BeRh2O4 (space group Fd-3m) was studied in DFT-r2SCAN, where its G-modulus equals 105 GPa and its modulus of elasticity equals 272 GPa.

ZrSiSe (space group P4/nmm) was studied in DFT-HSE06, where its calculated band gap Eg equals 0.00 eV.

Within DFT-PBEsol, TaC on twelve Al–N bilayers on −2.4%-strained GaN with In in plane 3 of the channel (remark: planes in order from the GaN) is found to have a 2DEG sheet density of 21.2 10¹²/cm², a mean height of the potential barrier of 2.13 eV, a smallest buckling amplitude among the nitride planes of 0.60 Å, a 2D electron gas depth of 5.75 Å and a subband spacing of 1.18 eV.

Within VASP (mBJ), a 0.6 µm layer of doped (1 × 10¹⁵/cm³) AlAs is found to have a voltage at breakdown of 32.5 V and a field for a hole ionization rate of 10⁴ cm⁻¹ of 0.589 MV/cm.

BP:Be (N_Be = 10^18.95 cm⁻³, T_growth = 1100 °C, anion share = 0.24) was studied in our DFT code (r²SCAN) (remark: in holes, at the solubility limit), where its log10 doping limit (cm⁻³) equals 19.48.

Within our DFT code (r²SCAN), CuGaO2:Mg ([Mg] = 10^19.6 cm⁻³, growth temperature 350 °C, anion share 0.6, Cu share 1) is found to have a log₁₀ of the hole density in cm⁻³ of 18.13, an acceptor ionization energy of 0.452 eV and a chemical potential excess over saturation of -0.540 eV.

Within r²SCAN+rVV10, a (0001)-oriented surface of ZrNCl (space group R-3m) is found to have an ionisation potential from a semi-local functional of 6.84 eV and a χ (semilocal DFT) of 4.78 eV.

Within DFT-PBE, LaZrBi (space group P4/nmm) is found to have a saturation magnetisation μ_0M_s of 0.04 T, an abs(P(EF)) of 15 % and a magnetic energy difference ΔE = E_other − EFM (lowest-energy other order) of 1 meV per magnetic atom.

Within r²SCAN+rVV10, PbCd2TiO6 (lead cadmium titanium oxide) (space group R3) is found to have an average volume per atom of 12.7 Å3/atom.

Within r²SCAN+rVV10, a (110)-oriented surface of Heusler ScPd2Pb is found to have a surface energy of 1.28 J/m2.

Within our DFT code (r²SCAN), CuGaS2–40% CuAlS2 solid solution with 10^15 cm⁻³ Zn doping, grown at 740 °C (Cu share 1, anion share 1) is found to have a chemical potential excess over saturation of -1.25 eV.

A (001)-oriented surface of Cs-Mg-Pt-Bi compound CsMgPt5Bi2 (space group P4/mmm) was studied in r²SCAN+rVV10, where its surface energy equals 0.31 J/m2.

Si: silicon with 1 C, 2 N and 1 H added, and 1 Si removed, in charge state +1, structure acf3c5 was studied in our DFT code (PBEsol), where its E − E_start equals -2.19 eV.

Within DFT-r2SCAN, a (001)-oriented surface of Hf-Ru-Au compound Hf3Ru2Au4 (space group I4/mmm) is found to have a surface energy of 1.12 J/m2.

A (103)-oriented surface of CsNi2Sb2 (cesium nickel antimonide) (space group I4/mmm) (non-spin-polarized) was studied in DFT-r2SCAN (remark: perhaps lowered by a distortion), where its surface energy equals 0.36 J/m2.

Within DFT-PBE, CsRhPbSn3 (space group Fmm2) is found to have a calculated band gap Eg of 0.00 eV.